Simulation summary

ZnCaAsCl (space group #166) / HSE06+D3 / me* 0.17 m_0
PbIrNb (space group #216) / GGA-PBEsol / me* 0.23 m_0
Zn2CdRb2O4 (space group #12) / GAM / me* 0.31 m_0
MgSn7O8 (space group Amm2) / HSE06+D3(BJ) / me* 0.43 m_0
Pb2SrI6 (space group #12) / HSE06 hybrid DFT / me* 0.38 m_0
InAgP2Se6 (space group #163), 2D sheet, 2L / r2SCAN+D3(BJ) / me* 0.21 m_0
Al4GaP2As3 (space group #44) / GGA-PBEsol (remark: doubtful) / me* 0.37 m_0
SnCdPb2Se4 (space group #160) / r2SCAN meta-GGA (remark: doubtful) / me* 0.16 m_0
Y2O2BrI (space group #99) / r2SCAN+D3(BJ)-ATM / me* 1.79 m_0
LiSb3O4Cl2 (space group #38) / r2SCAN meta-GGA / me* 0.57 m_0
HgMg2Se2Te (space group P3m1) / r2SCAN meta-GGA / me* 0.12 m_0
TiSiC2 (space group #26) / OFR2 / me* 1.01 m_0
Ag2RbCl3 (space group #71) / SCAN+rVV10 / me* 0.37 m_0
ordered WS1.5Te0.5 (space group #10) / r2SCAN+D3(BJ) / me* 0.55 m_0
Ga3AlY4O12 (space group #2) / r2SCAN meta-GGA / me* 0.50 m_0
CdAg2SiS3Se (space group #8) / GGA-PBEsol / me* 0.15 m_0
1T-HfSe2 (space group #164), 2D sheet, 2L / rev-vdW-DF2 / me* 0.33 m_0
BiAlSr2O6 (space group #87) / r2SCAN meta-GGA / me* 0.38 m_0
YAlN2 (space group P4/mmm) / HLE16 / me* 0.12 m_0
Zr2Sn3S7Se3 (space group Cm) / TM / me* 0.83 m_0
SiGeC3 (space group Cm) / r2SCAN meta-GGA / me* 0.36 m_0
AgNa3Ra2Si2S8 (space group #3) / GGA-PBEsol / me* 0.27 m_0
ordered ZnTe0.75Se0.25 (space group #107) / TASK / me* 0.28 m_0
LaH2I (space group #164), 2D sheet, 1L nanosheet / HSE06+D3 / me* 1.03 m_0